Computed values

* As vacancy in the interface region of Al2O3 on As-terminated In0.5Ga0.5As(001), 6.8 Å into the In0.5Ga0.5As from interface 1, the upper As-terminated (001) face of In0.5Ga0.5As against Al2O3, at a site bonded to 2 Ga + 2 In: HSE06 hybrid DFT (remark: one site in one model; one charge is only metastable; this method missed its lab check; includes rebonding) vertical level above valence band of In0.5Ga0.5As (charge 0 to -1) 0.98 eV, relaxation energy after the vertical transition (charge 0 to -1) 0.31 eV, vertical level above valence band of In0.5Ga0.5As (charge -1 to 0) 0.34 eV, relaxation energy after the vertical transition (charge -1 to 0) 0.34 eV, mass-weighted displacement ΔQ between the charge states (0/-1) 8.3 amu^½ Å
* near-interface In_P in the pseudomorphic In0.5Ga0.5As/InP(001) heterostructure, 8.1 Å into the InP from interface 1, at a site bonded to 4 In: HSE06 hybrid DFT (remark: one site in one model; this method missed its lab check) vertical level above valence band of In0.5Ga0.5As (charge 0 to -1) 0.69 eV, relaxation energy after the vertical transition (charge 0 to -1) 0.22 eV, vertical level above valence band of In0.5Ga0.5As (charge -1 to 0) 0.26 eV, relaxation energy after the vertical transition (charge -1 to 0) 0.21 eV, mass-weighted displacement ΔQ between the charge states (0/-1) 3.5 amu^½ Å